BaPbSO5 in Cm | DFT (PBEsol) (remark: doubtful: it includes the strain energy of another functional's geometry) | mixing energy relative to Pb₂SO₅ and Ba₂SO₅ in the C2/m structure: -40.44 meV atom⁻¹